Calculated properties

compound & symmetry & method & result \\
\hline
SrCaAgAu & F$\bar{4}$3m, no. 216 & r2SCAN meta-GGA & bare Drude plasma energy 5.71 eV; lowest plasmon energy ħω_pl 6.92 eV; plasmonic figure of merit −ε′/ε″ at 633 nm 0.07; solar absorptance of an opaque sample 35 %; luminous transmittance of a 10 nm thick film 43 %; average interband dielectric loss factor ε″ over the 800–2500 nm band 6.0 \\
SrNbP & P4/nmm, no. 129 & r2SCAN+rVV10 & bare Drude plasma energy 2.51 eV; minimum unscreened plasma energy over polarizations 0.94 eV; lowest plasmon energy ħω_pl 14.92 eV; solar absorptance of an opaque sample 57 %; luminous transmittance of a 10 nm thick film 37 %; width of the photon-energy range with hyperbolic dispersion 0.23 eV \\
DyReB$_4$ & Pbam, no. 55 & r2SCAN meta-GGA & bare Drude plasma energy 2.57 eV; minimum unscreened plasma energy over polarizations 2.04 eV; lowest plasmon energy ħω_pl 21.77 eV; solar absorptance of an opaque sample 53 %; luminous transmittance of a 10 nm thick film 28 %; width of the photon-energy range with hyperbolic dispersion 0.00 eV \\
Sc$_4$AsPTe$_2$ & P2/m, no. 10 & r2SCAN meta-GGA & bare Drude plasma energy 3.57 eV; minimum unscreened plasma energy over polarizations 2.30 eV; lowest plasmon energy ħω_pl 17.13 eV; solar absorptance of an opaque sample 61 %; luminous transmittance of a 10 nm thick film 44 %; width of the photon-energy range with hyperbolic dispersion 0.38 eV \\
VMnIrGa & I-4m2 & r2SCAN meta-GGA & bare Drude plasma energy 3.73 eV; minimum unscreened plasma energy over polarizations 3.33 eV; lowest plasmon energy ħω_pl 18.99 eV; solar absorptance of an opaque sample 42 %; luminous transmittance of a 10 nm thick film 18 %; width of the photon-energy range with hyperbolic dispersion 0.00 eV \\
CaRhZn$_{11}$ & C2/m, no. 12 & r2SCAN meta-GGA & bare Drude plasma energy 5.00 eV; minimum unscreened plasma energy over polarizations 4.20 eV; lowest plasmon energy ħω_pl 12.38 eV; plasmonic figure of merit −ε′/ε″ at 633 nm 0.72; solar absorptance of an opaque sample 28 %; luminous transmittance of a 10 nm thick film 23 % \\
EuMgGa3 & I-4m2 & r2SCAN meta-GGA & bare Drude plasma energy 3.89 eV; minimum unscreened plasma energy over polarizations 2.97 eV; lowest plasmon energy ħω_pl 13.11 eV; solar absorptance of an opaque sample 42 %; luminous transmittance of a 10 nm thick film 19 %; width of the photon-energy range with hyperbolic dispersion 0.00 eV \\
Mn2Ni9As & P4/mmm & r2SCAN meta-GGA & bare Drude plasma energy 4.31 eV; minimum unscreened plasma energy over polarizations 4.09 eV; lowest plasmon energy ħω_pl 13.33 eV; plasmonic figure of merit −ε′/ε″ at 633 nm 0.16; solar absorptance of an opaque sample 37 %; luminous transmittance of a 10 nm thick film 17 % \\
Ag$_2$InGa$_2$ & P6$_3$/mmc, no. 194 & r2SCAN meta-GGA & bare Drude plasma energy 6.86 eV; minimum unscreened plasma energy over polarizations 5.13 eV; lowest plasmon energy ħω_pl 10.77 eV; plasmonic figure of merit −ε′/ε″ at 633 nm 0.78; solar absorptance of an opaque sample 22 %; luminous transmittance of a 10 nm thick film 14 % \\
YRu$_3$Si$_2$ & P6/mmm, no. 191 & r2SCAN meta-GGA & bare Drude plasma energy 5.43 eV; minimum unscreened plasma energy over polarizations 3.00 eV; lowest plasmon energy ħω_pl 19.31 eV; plasmonic figure of merit −ε′/ε″ at 633 nm 0.58; solar absorptance of an opaque sample 36 %; luminous transmittance of a 10 nm thick film 37 % \\
YRhZn$_3$ & P2$_1$/m, no. 11 & r2SCAN meta-GGA & bare Drude plasma energy 3.57 eV; minimum unscreened plasma energy over polarizations 3.20 eV; lowest plasmon energy ħω_pl 13.76 eV; plasmonic figure of merit −ε′/ε″ at 633 nm 0.21; solar absorptance of an opaque sample 40 %; luminous transmittance of a 10 nm thick film 24 % \\
BaLaNi2 & Amm2 & r2SCAN meta-GGA & bare Drude plasma energy 2.54 eV; minimum unscreened plasma energy over polarizations 2.07 eV; lowest plasmon energy ħω_pl 10.17 eV; plasmonic figure of merit −ε′/ε″ at 633 nm 0.01; solar absorptance of an opaque sample 45 %; luminous transmittance of a 10 nm thick film 27 % \\
Zr$_5$Ru$_6$Al & Immm, no. 71 & r2SCAN meta-GGA & bare Drude plasma energy 3.77 eV; minimum unscreened plasma energy over polarizations 3.51 eV; lowest plasmon energy ħω_pl 13.37 eV; solar absorptance of an opaque sample 47 %; luminous transmittance of a 10 nm thick film 21 %; width of the photon-energy range with hyperbolic dispersion 0.00 eV \\
Y$_6$AgTe$_3$Se$_2$ & C2/m, no. 12 & r2SCAN+rVV10 & bare Drude plasma energy 2.43 eV; minimum unscreened plasma energy over polarizations 2.34 eV; lowest plasmon energy ħω_pl 15.44 eV; plasmonic figure of merit −ε′/ε″ at 633 nm 0.15; solar absorptance of an opaque sample 54 %; luminous transmittance of a 10 nm thick film 55 % \\
Ag$_3$Au$_3$In$_2$ & Pmmm, no. 47 & r2SCAN meta-GGA & bare Drude plasma energy 7.85 eV; minimum unscreened plasma energy over polarizations 7.69 eV; plasmonic figure of merit −ε′/ε″ at 633 nm 1.7; solar absorptance of an opaque sample 18 %; luminous transmittance of a 10 nm thick film 31 %; width of the photon-energy range with hyperbolic dispersion 0.00 eV \\
MoRhPt$_2$ & I$\bar{4}$m2, no. 119 & r2SCAN meta-GGA & bare Drude plasma energy 5.35 eV; minimum unscreened plasma energy over polarizations 4.96 eV; plasmonic figure of merit −ε′/ε″ at 633 nm 0.08; solar absorptance of an opaque sample 31 %; luminous transmittance of a 10 nm thick film 7 %; width of the photon-energy range with hyperbolic dispersion 0.00 eV \\